First-principles data

Task: estimate the B2GP-PLYP-D3(BJ)//ωB97X-D3(BJ) result for the gas-phase dissociative electron attachment e⁻ + HCOOMe → OCH3⁻ + HCO (parent molecule: methyl formate) (remark: not checked against measurements).
Answer: thermochemical threshold energy at 0 K 2.69 eV

Task: estimate the r²SCAN result for interstitial N at the metastable form of the coincidence interface of NiAl(110) with N-terminated wurtzite AlN(000-1) (areal solute density 1/0.93 nm⁻², commensurate 8:11 surface cells, θ = 12.4°, ε(AlN) = 3.7%, -2.7%) (remark: this method missed its lab check; an idealized interface, with no sites tried inside the AlN; the clean interface may be only metastable; the conductor would break within itself first; the fracture surfaces are metastable).
Answer: Rice-Wang change in the work of separation per solute atom (negative if embrittling) (solute on the NiAl fracture surface) -0.49 eV and change in the work of separation per area (solute on the NiAl fracture surface) -0.08 J/m²

Task: estimate the r²SCAN result for H at the coincidence interface between Ru(0001) and bcc Ta(110) (solute coverage 1 atom per 0.76 nm², 6:5 coincidence cell, 19.5° rotation, Ta strained 0.2% and -1.8%) (remark: not checked against measurements; an idealized interface, with no sites tried inside the Ta).
Answer: segregation energy from an interstitial site in bulk Ru (negative if bound) (most stable site) -0.63 eV

Task: estimate the LAK on r2SCAN geometries result for an In atom (bonded to 5 O; 2.51 Å from the defect) at an O vacancy holding two H (charge 0; as two H on metals; the missing O was bonded to 1 In, 1 Ga and 2 Zn; nearest metals Ga at 1.9 Å, Zn at 2.2 Å, In at 2.4 Å, Zn at 2.5 Å and Ga at 3.5 Å) in amorphous InGaZnO4 (cooled at 3 K/ps) (remark: such values missed their lab check, which had only other elements; a learned potential made the glass).
Answer: quadrupole coupling C_Q of ¹¹⁵In -192 MHz

Q: What does r2SCAN ΔSCF on r2SCAN+rVV10 geometries give for an O atom (bonded to Ru; one of 2 alike) of intact adsorbed RuO4 on Cl-terminated Si(100)-(2×1) (one Cl per dimer atom) (surface coverage 0.85 nm⁻²) (remark: not checked against measurements; at best metastable, as a reacted form is lower; a bond of the surface opens)?
A: The initial-state part of the O 1s shift (relative to O bonded to Ru in gaseous RuO4) is -0.35 eV.

Task: estimate the r²SCAN result for iron on gallium's site with extra hydrogen near the interface of amorphous SiO2 on amorphous InGaZnO4, model 2 (a-InGaZnO4 side of interface 1, d = 4.1 Å) (remark: one site in one model; not checked against measurements).
Answer: passivation reaction energy (negative if exothermic) exchanging atoms with H2 molecules (Fermi level at mid-gap of amorphous InGaZnO4) -1.54 eV

Task: estimate the r2SCAN+rVV10 result for the reaction C=C + HF → C(F)-CH of one molecule with one C=C bond in amorphous hydrogenated carbon (a-C:H) containing 36 at.% hydrogen (C96H54 model) (at one 1.35 Å bond picked as typical, with the attacked C bonded to 3 C, and the double bond's other C to 1 H and 2 C at angles of 120° and 124° to the bond) (remark: not checked against measurements; the glass is a bond-switching model).
Answer: energy of the molecule beside the bond before it reacts (relative to the free gas and the empty glass) -0.42 eV

Task: estimate the r2SCAN+rVV10//rev-vdW-DF2 result for the reaction MoF* → Mo* + F* on Mo(110) precovered with 8.9 C per nm² (1.12 nm² cell) (remark: the same calculation in rev-vdW-DF2 missed its lab check on clean surfaces' barriers; the layer has a lower arrangement that the search missed; the barrier may be too high, as the path starts above the reactants' lowest state; the surface itself rearranges; the layer rearranges into a higher form than its reference, and a lower one may exist; may include a further rebuilding of the surface; the barrier may be too low, as DFT didn't follow the whole path).
Answer: energy of the transition state less that on the clean surface, both relative to the gas -0.99 eV

Q: What does HSE06 give for one Cl atom replacing one O atom in amorphous In-Ga-Zn oxide (In:Ga:Zn atomic ratio 10:1:1) (O site with Ga–O = 1.86 Å and In–O = 2.18, 2.24, 2.28 Å before defect formation, EF = E_CBM, chemical potentials from ½Cl2 and ½O2) (remark: a learned potential made the glass; not checked against measurements; one site in one model; the ion has left its site, so it's more like an interstitial near a neutral vacancy; includes a lasting rearrangement of the glass)?
A: The formation energy (charge -1) is 2.72 eV.

Task: estimate the CCSD(T)//ωB97X-D3(BJ) result for the gas-phase dissociation AlHMe → AlMe + H (remark: not checked against measurements).
Answer: bond dissociation energy at 0 K 1.93 eV

Q: What does r²SCAN give for a free-standing 0.79 nm diameter [100] nanowire of Al3Ti in I4/mmm (D022 structure, 12 atoms per repeat, as Al9Ti3) (remark: this method missed its lab check on elements' work functions; magnetic here, unlike the bulk, perhaps spuriously)?
A: The work function is 3.81 eV.

Q: What does a collision-limit estimate on r2SCAN-D4//PBE0-D3(BJ) give for the gas-phase reaction TiCl(OH)3 → TiCl(OH)2 + OH (remark: not checked against measurements)?
A: The log10 of an upper bound on the high-pressure rate constant in s⁻¹ (200 °C) is -31.2, the log10 of an upper bound on the high-pressure rate constant in s⁻¹ (300 °C) is -22.6 and the log10 of an upper bound on the high-pressure rate constant in s⁻¹ (400 °C) is -16.5.

Task: estimate the rev-vdW-DF2 result for CH2CHCHC on Ru(10-11).
Answer: net Bader charge on the adsorbate -0.80 e, work function change on adsorption (one adsorbate per 0.93 nm²) -0.67 eV and highest harmonic wavenumber of the adsorbate 3079 cm-1

Task: estimate the harmonic transition-state theory on rev-vdW-DF2 result for the reaction SiH3CH3* → SiH2CH3* + H* on Si-terminated MnP-type RhSi(011) (axes b < a < c) (remark: this method missed its lab check on barriers).
Answer: log10 of the forward rate constant in s⁻¹ (200 °C) 12.0, log10 of the forward rate constant in s⁻¹ (300 °C) 12.1, log10 of the forward rate constant in s⁻¹ (400 °C) 12.2, log10 of the backward rate constant in s⁻¹ (300 °C, per site at unit coverages) 3.8 and log10 of the reaction probability per collision from the gas (300 °C) -0.1

Q: What does B3LYP-D4/C-PCM give for the aqueous Si–O cleavage intermediate of Si(OH)2F-OSi(OH)3 (cluster model for SiO2) with OH⁻ as the attacking species (2 further explicit waters, etchant at 1 mol/L, associative path; at this point: adduct)?
A: The Si-O distance (bond to the leaving group) is 1.713 Å.

Q: What does transition-state theory on optB88-vdW//r2SCAN+rVV10 give for bis(cyclopentadienyl)ruthenium adsorbed on a full inhibitor layer of (dimethylamino)trimethylsilane (bound by SiMe3(NMe2) + H* → SiC3H9* + C2H7N; 2.8 per nm²), less one molecule per cell, on OH-terminated amorphous SiO2 (4.1 OH nm⁻²) (supercell area 1.45 nm², p_gas = 10 Pa) (remark: not checked against measurements; one patch of a glass that a learned potential made; the slab has a lower form; with estimated vibrations)?
A: The log10 of the equilibrium fractional coverage by the intact molecule, ignoring reactions (250 °C) is -4.5.

Task: estimate the rev-vdW-DF2 result for dissociation of adsorbed cyclo[CH2CH2CH2CH2CH2CH] into cyclo[CH2CH2CH2CH2CHCH]* and H* on Ir(111) (remark: not checked against measurements).
Answer: reaction energy (each species adsorbed separately) -0.13 eV

Q: What does r2SCAN-D4//ωB97X-D3(BJ) give for the gas-phase reaction MoF5 + HI → MoF4I + HF (remark: the same calculation in ωB97M-V missed its lab check on activation energies)?
A: The activation enthalpy at 298 K (from separated reactants, doublet path) is -1.3 kJ/mol.

Task: estimate the TASK on r2SCAN+rVV10 geometries result for 2H-stacked WS2 (P63/mmc) in which niobium substitutes for 2% of the tungsten atoms (impurity density 3.7×10²⁰ cm⁻³) (layered crystal in bulk form, neutral dopant superlattice, r2SCAN+rVV10 cell parameters of the undoped host, SOC excluded) (remark: not checked against measurements).
Answer: shift of the valence band edge on doping (aligned at the host's cores) 0.050 eV, spectral weight kept by the valence band edge 98 %, share of the valence band edge on Nb 2.3 %, shift of the conduction band edge on doping (aligned at the host's cores) 0.017 eV, spectral weight kept by the conduction band edge 98 % and share of the conduction band edge on Nb 0.5 %

Q: What does r2SCAN+rVV10 give for La-doped wurtzite Al0.75Sc0.25N with La on 8.33% of cation sites ((0001)-oriented film at -3% biaxial strain, single Al32Sc12La4N48 special quasirandom structure) (remark: not checked against measurements)?
A: The static permittivity perpendicular to c (at fixed strain) is 10.70 and the static permittivity along c (at fixed strain) is 13.52.

Q: What does r2SCAN+rVV10 give for Al0.67Sc0.33N in the zinc blende structure with compensating vacancy concentrations of 2.08% on the cation sublattice and 2.08% on the nitrogen sublattice (0 GPa, Al31Sc16N47 quasirandom supercell, single configuration)?
A: The lattice constant a is 4.538 Å.

Task: estimate the ωB97X-D3(BJ) result for the gas-phase reaction Al(CH3CH(CH3)O)(CH3)2 + B(OH)(OSiH3)2 → Al(OB(OSiH3)2)(CH3CH(CH3)O)(CH3) + CH4 (second reactant: a molecular model of boron's hydroxyl; surface modeled: silica).
Answer: H-C distance (new bond in the second product) 1.10 Å and H-C Mayer bond order (new bond in the second product) 1.00

Q: What does HSE06 on r2SCAN geometries give for an O atom (bonded to 2 In and 2 Zn; 2.74 Å from the defect) at interstitial H (charge +1; as a hydroxyl; nearest metals Zn at 2.3 Å, In at 2.6 Å, In at 2.6 Å, Zn at 2.6 Å and In at 2.9 Å) in amorphous In-Zn oxide (In:Zn = 2:1) (remark: such values missed their lab check; a learned potential made the glass)?
A: The quadrupole coupling C_Q of ¹⁷O is 1.49 MHz.

Q: What does r2SCAN+rVV10 on rescaled rev-vdW-DF2 geometries give for Si/Ti-terminated C54-TiSi2(131) with one Si atom 4.6 Å below the surface replaced by O (lattice parameters a < b < c, O moves off the lattice site on relaxation) (remark: the same calculation in rev-vdW-DF2 missed its lab check on pure metals)?
A: The substitution energy (O taken from gaseous H2O minus H2, Si returned to solid Si) is 1.73 eV.

Q: What does r2SCAN+rVV10 give for the reaction C4H10O3P* + H* → BuPO3H2 at a full inhibitor layer of butylphosphonic acid (bound by BuPO3H2 + OH* → PC4H10O3* + H2O; 3.3 per nm²) on OH-terminated amorphous HfO2 (6.7 OH nm⁻²) (1.19 nm² supercell) (remark: this method missed its lab check on layers' densities and losses; an unconfirmed saddle; one patch of a glass that a learned potential made; other bonds change too)?
A: The activation barrier is 0.83 eV.

Task: estimate the RPBE result for interstitial C solute at the symmetric tilt grain boundary of θ-CuAl2 with boundary plane (101) and tilt axis [010] (0.92 nm² per solute atom) (remark: not checked against measurements; a lower structure of the clean boundary exists).
Answer: segregation energy from an interstitial site in bulk CuAl2 (negative if bound) (most stable site) -0.62 eV

Task: estimate the DD-PBE0 on HSE06 geometries result for the N–N complex (N_{O}–N_{O}) in β-Ga2O3 in C2/m (charge -1, spin 1/2, on the O site with 3 Ga at a mean 1.87 Å and the O site with 3 Ga at a mean 1.87 Å, about C2h symmetry, nucleus: O with 3 Ga at 1.84 to 1.95 Å, 3.15 Å from the atom with the most spin, mean of 2 alike) (remark: this charge is never the stable one).
Answer: isotropic ¹⁷O hyperfine coupling a -1.66 MHz, axial ¹⁷O hyperfine coupling b (A∥ = a + 2b) -1.51 MHz, quadrupole coupling eQVzz/h of ¹⁷O 6.60 MHz and net spin on the atom (in its Voronoi cell) 0.009 electrons

Task: estimate the r2SCAN+rVV10 result for the reaction Al* + F* + Sn(acac)2(g) → Al(acac)* + SnF(acac)(g) at a top Al atom (originally bonded to 4 F and 2 O) on amorphous AlOF (rebuilt surface geometry, in-plane cell area 1.39 nm²) (remark: not checked against measurements; one site of one small amorphous model).
Answer: reaction energy of the ligand's uptake -1.23 eV

Q: What does transition-state theory on optB88-vdW//r2SCAN+rVV10 (no better than guessing on published processes) give for the initial uptake of RuO4 with no inhibitor on bare Ru(0001) versus amorphous SiO2 with 4.1 Si-CH3 per nm² (precursor pressure of 10 Pa) (remark: r2SCAN+rVV10 missed its lab check on sticking probabilities; first steps on ideal surfaces, not a film's selectivity; one patch of a glass that a learned potential made; the slab may have a lower form; this approach missed its lab check on selectivity; uptake on Ru(0001) may be too high; uptake on methylated SiO2 may be too low)?
A: The log10 of the uptake rate on Ru(0001) over that on methylated SiO2 (150 °C) is 12.7, the log10 of the uptake rate on Ru(0001) over that on methylated SiO2 (250 °C) is 11.0 and the log10 of the uptake rate on Ru(0001) over that on methylated SiO2 (350 °C) is 10.1.

Q: What does HSE06 give for the vacancy–B complex (V_{Si}–B_{Si}) in zinc blende SiGe in F-43m (alloy with ordered site occupancies, energetically preferred defect structure taken separately for each charge) (remark: not checked against measurements)?
A: The lowest principal value of the elastic dipole (positive if it expands the crystal) (charge 0) is -19.6 eV, the middle principal value of the elastic dipole (positive if it expands the crystal) (charge 0) is -11.1 eV and the highest principal value of the elastic dipole (positive if it expands the crystal) (charge 0) is -8.2 eV.

Task: estimate the r2SCAN with semicore states result for a Zn atom (bonded to 4 O at 1.91 to 2.06 Å) in amorphous mixed oxide of indium, gallium and zinc in the atomic proportions 4:2:3 (undefected host, quenched structure no. 2) (remark: such values missed their lab check; a learned potential made the glass).
Answer: quadrupole coupling C_Q of ⁶⁷Zn 26.6 MHz

Task: estimate the HISS result for an O dangling bond on an O with a single Hf neighbor near the interface of amorphous HfO2 on single-layer WS2 (a-HfO2 side of interface 1, d = 2.0 Å) (remark: one site in one model; the same calculation in HSE06 missed its lab check).
Answer: effective correlation energy U (charge 0) 0.00 eV